Simulation summary

[PBEsol] hcp platinum in No. 194 (remark: without LO-TO splitting): ω_max(Γ) = 184 cm⁻¹
[PBEsol] tetragonal ScSi2NbO8 in No. 119: formation enthalpy = -3.00 eV per atom
[PBE] Y2Co5Si4 in Cmce: atomic volume = 14.5 Å³/atom
[GLLB-SC] monoclinic Ga3AlN4 in No. 12, constrained to the Sc3AlN4 lattice: harmonic mean of the directional hole effective masses = 0.887 m_e
[PET-MAD-S 1.6 (machine-learned potential)] hexagonal GaHfP2F in No. 187: formation enthalpy = -1.12 eV per atom
[PET-MAD-S 1.6 (machine-learned potential)] rhombohedral PbZnSeTe in No. 160: c11 = 4.14 GPa, c12 = 61.45 GPa, c13 = -1.30 GPa, c33 = 14.09 GPa, c44 = -40.46 GPa
[LDA] rhombohedral In3GaS6 in No. 146, (0001) in-plane biaxial strain of -1.5%: calculated minimum direct band gap = 0.369 eV
[PBE] trigonal SrGeMoO6 in No. 149, (11-20) in-plane biaxial strain of -1.5%: unit-cell parameter a = 5.111 Å, cell length c = 5.324 Å, D_calc = 4.790 g/cm3, mean nearest-neighbour distance = 1.982 Å, shortest Mo nearest-neighbour distance = 1.914 Å, longest Mo bond length in the first coordination shell = 1.944 Å
[PBE0] SnSi5 in P3m1, +0.5% biaxial strain in the (0001) plane (remark: doubtful: the step to a band edge, which was taken from another method's bands, may not hold here): calculated minimum direct band gap = 1.644 eV
[PBEsol+SOC] Pb2CGe in P-4m2 (remark: doubtful): average band velocity magnitude at EF = 3.855 10⁵ m/s
[PBE+D3(BJ)] trigonal TiPb2S4Se2 in No. 164: atomic volume = 22.4 Å³/atom
[PBE] InB3N4 in Imm2 (remark: doubtful: it includes the strain energy of another functional's geometry): formation enthalpy = -0.21 eV per atom
[PET-MAD-S 1.6 (machine-learned potential)] rhombohedral Sr4HgCdGe2 in No. 166, pressurized to 1 GPa: atomic volume = 29.3 Å³/atom
[r2SCAN] trigonal MgZnO2 in No. 156 (remark: without LO-TO splitting): ω_max(Γ) = 541 cm⁻¹
[PBE+D3(BJ)] trigonal VSnSe4 in No. 164, uniaxial [11-20] strain of -1%: average strain perpendicular to the loading direction = 0.305 %
[HSE06@PBE] HfZrO4 in Pc, at 12 GPa: calculated E_gap = 6.27 eV